With DD-r²SCAN, we obtain for Hg on Al's site in α-Al2O3 (space group R-3c) (in its lowest form at each charge) (remark: the supercell may bias an open shell's anisotropy; not checked against measurements) a slope of the formation energy with tensile biaxial strain in the (001) plane (charge 0) of -377 meV/%, a slope of the formation energy with tensile strain under uniaxial stress along [100] (charge 0, minimum over orientations) of -167 meV/% and a slope of the formation energy with tensile strain under uniaxial stress along [100] (charge 0, maximum over orientations) of -103 meV/%.
With DFT-HSE06, we obtain for substitutional Hg on the Ga site (Hg(Ga)) in monoclinic Ga2O3 (minimum-energy configuration at every charge state) (remark: the supercell may bias an open shell's anisotropy; not checked against measurements) a slope of the formation energy with tensile biaxial strain in the (001) plane (charge 0) of -194 meV/% and a slope of the formation energy with tensile strain under uniaxial stress along [100] (charge 0) of -17 meV/%.
With DD-r²SCAN, we obtain for substitutional Bi on the In site (Bi(In)) in bixbyite In2O3 (space group Ia-3) (minimum-energy configuration at every charge state) (remark: the supercell may bias an open shell's anisotropy; not checked against measurements) a slope of the formation energy with tensile biaxial strain in the (001) plane (charge +1, Fermi level at the valence band top, minimum over orientations) of -71 meV/%, a slope of the formation energy with tensile biaxial strain in the (001) plane (charge +1, Fermi level at the valence band top, maximum over orientations) of -68 meV/%, a slope of the formation energy with tensile strain under uniaxial stress along [110] (charge +1, Fermi level at the valence band top, minimum over orientations) of -29 meV/% and a slope of the formation energy with tensile strain under uniaxial stress along [110] (charge +1, Fermi level at the valence band top, maximum over orientations) of -17 meV/%.
With DFT-r2SCAN, we obtain for Ta on Hf's site in monoclinic HfO2 (space group P21/c) (in its lowest form at each charge) (remark: the supercell may bias an open shell's anisotropy; not checked against measurements) a slope of the formation energy with tensile biaxial strain in the (001) plane (charge 0) of 48 meV/% and a slope of the formation energy with tensile strain under uniaxial stress along [100] (charge 0) of 6 meV/%.